Calculations on a Mn dopant on an Y site in zircon-type yttrium orthovanadate with r2SCAN with HSE06 band edges (remark: further charges may be stable) yield a classical barrier for electron capture by multiphonon emission at a center of charge 0 of 0.12 eV.
Calculations on the V_O defect in Sr2InNbO6 (space group P21/c) (Wyckoff position 4e at (0.26, 0.73, 0.46)) with r2SCAN with HSE06 band edges yield a (-/2-) charge transition level below the CBM of 0.42 eV.
With r²SCAN, we obtain for Y2AuAl3 (space group Cm) a density of states at the Fermi level with spin-orbit coupling of 0.47 per eV per atom.
With r²SCAN, we obtain for Ti0.9Ta0.1O2.05 in contact with single-layer MoSe2 (remark: a learned potential made the glass; this method failed its lab check) a dielectric layer mass density of 3.659 g/cc and an ε_inf (insulator) of 4.403.
Calculations on V3Rh in contact with InAlAs2(001) with r2SCAN with HSE06 band edges (remark: this method failed its lab check) yield a barrier height ΦBn of 0.65 eV.
Calculations on RbKAs3 (space group Fmmm) with r2SCAN+rVV10 shifted to the HSE06 gap yield a direct-transition absorption coefficient α(589 nm) of 23 per μm.
With r2SCAN + spin-orbit coupling, we obtain for rhombohedral gadolinium oxyfluoride an anisotropy constant K of -1.71 MJ/m³ and a magnetic anisotropy energy (MAE) of -0.44 meV per magnetic atom.
Calculations on hole transport in MgSn2O3 (space group Pnma) with r2SCAN + spin-orbit coupling yield a thermopower at 300 K for a doping level of 1e+21 cm⁻³ of 24 μV/K.
With r²SCAN, we obtain for the 193Ir Mössbauer resonance in Sc4Ni3Ir (space group Pmmm) a quadrupole splitting (QS) at the Ir site of -0.95 mm/s, an EFG tensor eigenvalue Vzz for Ir of -5.90 ×10²¹ V/m² and a η of the EFG at Ir of 0.54.
With r2SCAN+rVV10 shifted to the HSE06 gap, we obtain for C23H12OS2 (space group C2) an optical absorption edge at 10 μm⁻¹ (direct transitions only) of 1.44 eV.
Calculations on CaIrZn3 (space group P4/nmm) with r²SCAN yield an EFG tensor eigenvalue Vzz for Ir of -13.0 ×10²¹ V/m² and a η of the EFG at Ir of 0.00.
Calculations on BaFeRuAs2 (space group I-4m2) with r2SCAN + spin-orbit coupling yield an anisotropy constant K of 0.38 MJ/m³ and a magnetic anisotropy energy (MAE) of 0.25 meV per magnetic atom.
With r²SCAN, we obtain for NaAu4Ga2 (space group P21/c) a width of the hyperbolic region of 0.00 eV.
With HSE06 + spin-orbit coupling, we obtain for hole transport in MgZn4Se5 (space group P3m1) a peak thermoelectric power factor per relaxation time at 600 K for a thermopower magnitude of 100 μV/K or more of 9.6 ×10¹⁰ W/(m K² s).
Calculations on CsNaFeO3 (space group Cmcm) with r2SCAN+U shifted to the HSE06 gap yield a direct-transition absorption coefficient α(589 nm) of 8.1 per μm.
Calculations on Fm-3m PbSe(110) on F-43m SiGe(110) with r2SCAN+rVV10 with HSE06 band edges (remark: this method missed its lab check) yield a conduction band offset ΔEc (positive if lower in SiGe) of -1.09 eV.
With r²SCAN, we obtain for the 193Ir Mössbauer resonance in Y8IrAu2 (space group C2/m) a quadrupole splitting (QS) at the Ir site of -1.50 mm/s, an EFG tensor eigenvalue Vzz for Ir of -9.45 ×10²¹ V/m² and a η of the EFG at Ir of 0.44.
Calculations on the 197Au Mössbauer resonance in BaSrAu2As2 (space group P-3m1) with r2SCAN+rVV10 yield a quadrupole splitting (QS) at the Au site of 4.97 mm/s, an EFG tensor eigenvalue Vzz for Au of 46.9 ×10²¹ V/m² and a η of the EFG at Au of 0.00.
Calculations on the 193Ir Mössbauer resonance in IrGe (space group P63/mmc) with r²SCAN yield a quadrupole splitting (QS) at the Ir site of -4.44 mm/s, an EFG tensor eigenvalue Vzz for Ir of -28.8 ×10²¹ V/m² and a η of the EFG at Ir of 0.00.
Calculations on the neutral V_Hf defect in HfTi3P2 (space group I4mm) (Hf-rich limit) with r²SCAN (remark: ends as Ti on Hf's site beside a vacancy of Ti) yield an E_form of 1.25 eV.
Calculations on Hf2Au6Zn (space group C2/m) with r²SCAN yield a η of the EFG at Hf of 0.51.
Calculations on CoFeTe4 (space group P21/c) with r²SCAN yield a magnetisation μ0M of 0.26 T and a spin polarisation P(EF) of 86 %.
With r²SCAN, we obtain for Y2CoPtAl4 (space group Amm2) an EFG tensor eigenvalue Vzz for Pt of 8.95 ×10²¹ V/m² and a η of the EFG at Pt of 0.06.
Calculations on TiSnS2 (space group P63/mmc) with r²SCAN yield a luminous transmittance of a 10 nm thick film of 33 %.
Calculations on RbY6C2Br12 (space group P-1) with r2SCAN+rVV10 yield a Rb 4p orbital occupancy per atom of 6.0, a centroid of the occupied Rb 4p PDOS (E_VBM = 0) of -12.43 eV, an Y 4d orbital occupancy per atom of 1.9, a C 2p orbital occupancy per atom of 3.2, a Br 4p orbital occupancy per atom of 5.4 and a centroid of the occupied Br 4p PDOS (E_VBM = 0) of -4.37 eV.
With r2SCAN+rVV10, we obtain for P-62m TaN(10-10) on F-43m InSb(110) a shortest interatomic distance across the interface of 2.27 Å and a potential step due to the interface dipole of 0.05 eV.
With r²SCAN, we obtain for ErPt3 on 4H-SiC(000-1) an interface energy of 0.98 J m⁻².
Calculations on SmBiO2Br2 (space group P4mm) with r2SCAN+rVV10 (remark: 4f levels left out) yield a calculated electronic band gap Eg with SOC included of 2.30 eV and a calculated smallest same-k valence-to-conduction gap with SOC of 2.58 eV.
With r²SCAN, we obtain for the 193Ir Mössbauer resonance in MgRh2IrO6 (space group R3) a quadrupole splitting (QS) at the Ir site of 4.89 mm/s, an EFG tensor eigenvalue Vzz for Ir of 31.7 ×10²¹ V/m² and a η of the EFG at Ir of 0.00.
With r²SCAN, we obtain for Sr6ON2F3 (space group C2/m) an O 2p orbital occupancy per atom of 5.4, a centroid of the occupied O 2p PDOS (E_VBM = 0) of -3.90 eV, a N 2p orbital occupancy per atom of 4.9, a centroid of the occupied N 2p PDOS (E_VBM = 0) of -1.82 eV, a F 2p orbital occupancy per atom of 5.8 and a centroid of the occupied F 2p PDOS (E_VBM = 0) of -7.09 eV.
With r2SCAN + spin-orbit coupling, we obtain for MnRuRhSn (space group F-43m) an orbital magnetic moment of manganese with spins along [1 −1 1] of 0.023 μ_B, an orbital magnetic moment of rhodium with spins along [1 −1 1] of 0.002 μ_B, an orbital magnetic moment of manganese with spins along [110] of 0.024 μ_B and an orbital magnetic moment of rhodium with spins along [110] of 0.009 μ_B.
With r²SCAN, we obtain for sodium hydrogen difluoride (space group R-3m) (absolute temperature 300 K) a lattice thermal conductivity (kL) of 6.7 W/(m·K), an isotopically pure lattice thermal conductivity of 6.8 W/(m·K), a lattice thermal conductivity κL for 100 nm grains of 5.6 W/(m·K), a phonon thermal diffusivity of 2.8 mm²/s and an anharmonic phonon linewidth as a percentage of phonon frequency (weighted by heat capacity) of 3.8.